DFT results

a-In–Ga–Zn–O with cation ratio In:Ga:Zn = 1:3:6, O atom (bonded to 1 In, 1 Ga and 1 Zn; 2.43 Å from the defect) at interstitial H (charge -1; as H on metal; nearest metals Zn at 1.6 Å, Zn at 1.7 Å, Ga at 2.3 Å, Zn at 2.9 Å and Zn at 3.0 Å) by DFT (r2SCAN) (remark: such values missed their lab check; a learned potential made the glass; usually not the lowest form at this charge) => quadrupole coupling C_Q of ¹⁷O 5.50 MHz, field-gradient asymmetry η 0.25
gas-phase dissociative ionization e⁻ + SnCl3(NHMe) → SnCl2(NHMe) + Cl⁺ + 2 e⁻ by PBE0-D3(BJ)//ωB97X-D3(BJ) (remark: not checked against measurements) => thermochemical threshold energy at 0 K 16.40 eV
gas-phase reaction P(OMe)3 + NH3 → P(NH2)(OMe)2 + MeOH by PBE0-D3(BJ) (remark: not checked against measurements) => reaction enthalpy at 298 K 32.3 kJ/mol, reaction entropy at 298 K and 1 bar 15 J/(mol K)
elementary step CCHCCHO* + * → CCHO* + CHC* on Mo(321) by harmonic transition-state theory on optB88-vdW//rev-vdW-DF2 (remark: the same calculation in rev-vdW-DF2 missed its lab check on barriers) => log10 of the forward rate constant in s⁻¹ (200 °C) 7.0, log10 of the forward rate constant in s⁻¹ (300 °C) 8.1, log10 of the forward rate constant in s⁻¹ (400 °C) 8.9, log10 of the backward rate constant in s⁻¹ (300 °C, per site at unit coverages) 1.9